Calculated properties

OH-terminated amorphous SiO2 (4.1 OH nm⁻²), loss peak (mostly the bend of OH bonded to Si) in the infrared difference spectrum (after less before, reacting groups only, field normal to the surface, 20 cm-1 line width) of the step O-H* + SiMe3(OEt) → O-SiMe2(OEt)* + CH4, 1.5 nm² surface cell
functional: r2SCAN+rVV10
remark: such values missed their lab check in r2SCAN+rVV10; one small patch, and a learned potential made the glass; the product may have lower forms
ω_harm: 1145 1/cm

Ir(111) with 0.25 ML of O in fcc hollows, (2×2), band of the bend of CH bonded to two C and Pt (mixed with the C-C stretch of CH bonded to two C and Pt; the 3rd highest in wavenumber of 6 such; one mode per cell) at the reacting site after the step Pt(MeCp)Me3 → C9H15Pt* + H* (Pt(MeCp)Me3 dissociates at a C-H bond of the ring's methyl), 1.0 nm² surface cell
functional: r2SCAN+rVV10
remark: such values missed their lab check in r2SCAN+rVV10; the product may have lower forms
ω_harm: 1098 1/cm

OH-terminated amorphous InGaZnO4 (6.9 OH nm⁻²), band of the Si-H stretch of SiH2 bonded to N and O (the higher in wavenumber of 2 such; one mode per cell) at the reacting site before the step O-SiH2(NEt2)* + H2O → O-SiH2(OH)* + HNEt2 (earlier: SiH2(NEt2)2 binds at O-H and loses NEt2 as HNEt2), 1.2 nm² surface cell
functional: rev-vdW-DF2
remark: such values missed their lab check in r2SCAN+rVV10; one small patch, and a learned potential made the glass
ω_harm: 2131 1/cm

(111)-oriented silicon with hydrogen surface termination outside the reaction site, band of the antisymmetric deformation of SiH3 bonded to Si (4 modes per cell) at the reacting site after the step Si2H6(g) → SiH3* + SiH3* (at two neighbouring top atoms (bare Si and bare Si)), 1.2 nm² surface cell
functional: DFT (PBEsol)
remark: the product may have lower forms
ω_harm (intensity-weighted mean): 880 1/cm

monoclinic HfO2(001) surface after amination, with 3.8 bridging NH2 per nm² and 3.8 bridging OH per nm², band of the O-H stretch of hydrogen-bonded OH bonded to two Hf (the higher in wavenumber of 2 such; one mode per cell) at the reacting site after the step N-H* + HfCl4 → N-HfCl3* + HCl, 1.1 nm² surface cell
functional: rev-vdW-DF2
remark: such values missed their lab check in r2SCAN+rVV10; the product may have lower forms
ω_harm: 2763 1/cm

amorphous Si3N4 slab bearing 4.3 NH2 and 4.3 NH per square nanometer of surface, band of the symmetric C-H stretch of CH3 bonded to N (the higher in wavenumber of 2 such; one mode per cell) at the reacting site after the step N-H* + Hf(NMe2)4 → N-Hf(NMe2)3* + HNMe2, 1.2 nm² surface cell
functional: rev-vdW-DF2
remark: such values missed their lab check in r2SCAN+rVV10; one small patch, and a learned potential made the glass; the product may have lower forms
ω_harm: 2897 1/cm

gallium(III) nitride, complex formed by a Li atom occupying a Ga lattice site and a P atom occupying a N lattice site, charge -2, C3v symmetry, local vibrational mode: the 3rd highest of 7, mostly of atoms other than the defect's Li, 2-fold degenerate
functional: r2SCAN meta-GGA
remark: may lie within the host's longitudinal optical band
harmonic vibrational wavenumber: 751 1/cm

3C-silicon carbide, complex formed by a B atom occupying a Si lattice site and a P atom occupying a Si lattice site, 3C polytype, charge 0, Cs symmetry, local vibrational mode: the 3rd highest of 4, in a phonon gap
functional: RPBE at r2SCAN's lattice
remark: its lab check passed, but had no case like this
harmonic vibrational wavenumber: 711 1/cm

2H-tungsten diselenide, complex formed by a N atom occupying a Se lattice site and a Nb atom occupying a W lattice site, 2H polytype, at the measured lattice, charge -1, Cs symmetry, local vibrational mode: the highest of 3
functional: RPBE
harmonic vibrational wavenumber: 575 1/cm

wurtzite BeO [P63mc], B on Be's site, charge -3, C1 symmetry, local vibrational mode: the only one, mainly a stretch of O-B
functional: RPBE at r2SCAN's lattice
remark: its lab check passed, but had no case like this
harmonic vibrational wavenumber: 1245 1/cm

AlN(10-10) slab with a single H adsorbed on every top-layer N and a single NH2 on every top-layer Al, band of the antisymmetric N-H stretch of weakly hydrogen-bonded NH2 bonded to Hf (one mode per cell) at the reacting site before the step N-H* + N-Hf(NH2)3* → (N)2Hf(NH2)2* + NH3 (earlier: HfCl4 binds at N-H and loses Cl as HCl, then NH3 replaces the grafted group's Cl with NH2, releasing HCl (three times)), 0.9 nm² surface cell
functional: r2SCAN+rVV10
ω_harm: 3537 1/cm
harmonic vibrational frequency upon H-to-D isotopic substitution: 2603 1/cm

bare ruthenium (0001) substrate, band of the symmetric C-H stretch of CH3 bonded to C (one mode per cell) at the reacting site before the step Et* → CH2=CH2* + H* (earlier: Et is adsorbed alone), 1.0 nm² surface cell
functional: rev-vdW-DF2
remark: such values missed their lab check in r2SCAN+rVV10
ω_harm: 2914 1/cm

bare molybdenum (110) substrate, band of the antisymmetric Mo-O stretch of OH bonded to three Mo (one mode per cell) at the reacting site after the step H2O → OH* + H* (H2O dissociates at a bond to H), 1.1 nm² surface cell
functional: r2SCAN+rVV10
remark: such values missed their lab check in r2SCAN+rVV10; the product may have lower forms
ω_harm: 304 1/cm
harmonic vibrational frequency upon H-to-D isotopic substitution: 279 1/cm

cubic yttrium(III) oxide [Ia-3], complex formed by an Al atom occupying an Y lattice site and a Ca atom occupying an Y lattice site, charge -1, C1 symmetry, further mode above the host's phonon bands: the highest of 2, largest on an O with 3 Y as neighbours
functional: r2SCAN meta-GGA
harmonic vibrational wavenumber: 649 1/cm

2H-molybdenum(IV) sulfide, complex formed by a S monovacancy and H at an interstitial site, 2H polytype, at the measured lattice, charge +1, C3v symmetry, local vibrational mode: the highest of 2
functional: RPBE
harmonic vibrational wavenumber: 1036 1/cm

gallium antimonide, complex formed by a Ga antisite on the Sb site and H at an interstitial site, charge -1, Cs but nearly C3v symmetry, local vibrational mode: the highest of 5, an asymmetric Ga-H-Ga stretch
functional: PBEsol at r2SCAN's lattice
remark: rough, as the stretch pulls hard on its neighbours
harmonic frequency calculated in the 64-atom host supercell with one k-point: 1818 1/cm

tungstenite (tungsten disulphide) [P63/mmc], complex formed by a C atom occupying a S lattice site and a N atom occupying a S lattice site, 2H polytype, at the measured lattice, charge -1, C3v symmetry, local vibrational mode: the highest of 4, 2-fold degenerate
functional: HSE06 hybrid DFT
harmonic vibrational wavenumber: 775 1/cm

bare Ag(111), gain peak (mostly the antisymmetric deformation of CH3 bonded to Si) in the infrared difference spectrum (after less before, reacting groups only, field normal to the surface, 20 cm-1 line width) of the step SiMe3(NMe2) → SiMe3* + NMe2*, 1.2 nm² cell
functional: r2SCAN+rVV10
remark: such values missed their lab check in r2SCAN+rVV10; the product may have lower forms
ω_harm: 1439 1/cm